Relaxed structures from a DFT study of Ru(EtCp)2 adsorbed on bare Co(0001)

They can include metastable forms and reference structures, such as a clean host or a free molecule. Learned potentials proposed many of the starting structures, and made any amorphous part.

A slab (C14Co112H18Ru, net moment 202.2 μB), relaxed in r2SCAN+rVV10 with the first 56 atoms held:
145
Lattice="13.0347 0 0 -6.5174 11.2884 0 0 0 30" pbc="T T F"
Co 3.724 0.537 5
Co 10.242 0.537 5
Co -0.466 1.344 5
Co 6.052 1.344 5
Co 1.862 2.15 5
Co 8.38 2.15 5
Co 4.19 2.957 5
Co 10.707 2.957 5
Co 0 3.763 5
Co 6.517 3.763 5
Co 2.328 4.569 5
Co 8.845 4.569 5
Co -1.862 5.375 5
Co 4.655 5.375 5
Co 0.466 6.182 5
Co 6.983 6.182 5
Co -3.724 6.988 5
Co 2.793 6.988 5
Co -1.397 7.794 5
Co 5.121 7.794 5
Co 0.931 8.601 5
Co 7.448 8.601 5
Co -3.259 9.407 5
Co 3.259 9.407 5
Co -0.931 10.213 5
Co 5.586 10.213 5
Co -5.121 11.02 5
Co 1.397 11.02 5
Co 5.121 0.269 7.001
Co 11.638 0.269 7.001
Co 0.931 1.075 7.001
Co 7.448 1.075 7.001
Co 3.259 1.881 7.001
Co 9.776 1.881 7.001
Co -0.931 2.688 7.001
Co 5.586 2.688 7.001
Co 1.397 3.494 7.001
Co 7.914 3.494 7.001
Co 3.724 4.3 7.001
Co 10.242 4.3 7.001
Co -0.466 5.107 7.001
Co 6.052 5.107 7.001
Co 1.862 5.913 7.001
Co 8.38 5.913 7.001
Co -2.328 6.719 7.001
Co 4.19 6.719 7.001
Co 0 7.526 7.001
Co 6.517 7.526 7.001
Co -4.19 8.332 7.001
Co 2.328 8.332 7.001
Co -1.862 9.138 7.001
Co 4.655 9.138 7.001
Co 0.466 9.945 7.001
Co 6.983 9.945 7.001
Co -3.724 10.751 7.001
Co 2.793 10.751 7.001
Co 10.249 0.546 9.046
Co -0.455 1.348 9.045
Co 1.87 2.156 9.045
Co 4.202 2.967 9.045
Co -1.858 5.355 9.046
Co 4.672 5.386 9.049
Co 0.946 8.603 9.048
Co 7.428 8.614 9.002
Co 1.406 11.028 9.046
Co 3.728 0.53 9.101
Co 6.049 1.339 9.053
Co 8.38 2.169 9.054
Co 10.708 2.981 9.077
Co 0.018 3.765 9.051
Co 6.54 3.774 9.065
Co 2.338 4.58 9.059
Co 8.864 4.591 9.135
Co 0.466 6.191 9.057
Co 7.021 6.189 9.1
Co -3.72 6.974 9.092
Co 2.8 6.992 9.057
Co -1.398 7.835 9.065
Co 5.121 7.798 9.052
Co -3.232 9.422 9.107
Co 3.265 9.413 9.056
Co -0.928 10.21 9.098
Co 5.586 10.226 9.056
Co -5.088 11.011 9.082
Co 9.793 1.855 10.941
Co -4.31 8.375 10.933
Co 5.152 0.266 11.028
Co 11.643 0.277 10.979
Co 0.932 1.09 10.966
Co 7.456 1.066 10.957
Co 3.254 1.93 10.952
Co -0.913 2.691 10.96
Co 5.588 2.688 10.961
Co 1.409 3.507 10.979
Co 7.906 3.474 11.033
Co 3.73 4.311 10.976
Co -0.433 5.105 10.973
Co 6.032 5.117 10.971
Co 1.878 5.918 10.986
Co -2.243 6.708 10.968
Co 4.189 6.727 10.976
Co 0.023 7.527 10.98
Co 6.5 7.54 10.969
Co 2.342 8.331 10.983
Co 4.649 9.147 10.976
Co 0.516 9.927 10.959
Co 6.967 9.979 10.974
Co 2.801 10.749 10.981
Co 10.275 4.3 11.129
Co 8.387 5.929 11.228
Co -1.876 9.126 11.195
Co -3.73 10.78 11.169
C 8.73 4.3 12.831
C -2.173 10.779 12.816
H 5.191 0.238 12.868
H 7.962 3.48 12.902
Ru -3.272 7.621 12.854
H 6.207 5.35 13.237
H 2.73 0.974 13.328
H 10.53 3.006 13.287
C 10.075 3.99 13.307
C -3.451 11.23 13.353
C 8.335 5.584 13.466
H 6.617 7.833 13.492
C -1.902 9.462 13.455
H -0.886 9.145 13.658
H 6.358 10.174 13.723
H 0.287 0.574 13.927
C 6.921 5.747 13.978
C -2.526 5.029 14.134
C 9.467 5.985 14.286
C -3.92 10.299 14.295
C 6.521 7.16 14.353
C -2.985 9.234 14.387
C 6.661 10.921 14.463
H -1.566 5.068 14.63
H 5.485 7.199 14.695
H 6.817 5.094 14.858
H 7.158 7.552 15.15
H -3.676 6.58 15.187
C -5.1 10.494 15.188
H 5.836 11.054 15.165
H -2.906 8.61 15.271
H -5.278 9.579 15.757
H -4.84 11.264 15.926
